First-principles data

Formula	System	Method	Remark	Initial-state O 1s binding energy relative to the average for oxygen in the defect-free film [eV]	ΔE_B(O 1s, initial state) with respect to the same site in the defect-free cell [eV]
InGaZnO4 in the amorphous state	O atom (bonded to 3 In and 1 Ga; to 2 In and 1 Ga without the defect; 3.05 Å from the defect) at an O vacancy holding one H (charge -1; as H on metal; the missing O was bonded to 3 In; nearest metals In at 1.9 Å, In at 2.0 Å, In at 2.2 Å, Zn at 3.0 Å and In at 3.1 Å)	DFT (r2SCAN)	not checked against measurements; a learned potential made the glass; it may ionize in a larger cell; metals trap two of the electrons, and in HSE06 such forms are almost never as stable as charge +1; without the cell's charged background, about 0.2 eV higher per unit of positive charge; with the core hole its sign may differ	0.20	0.00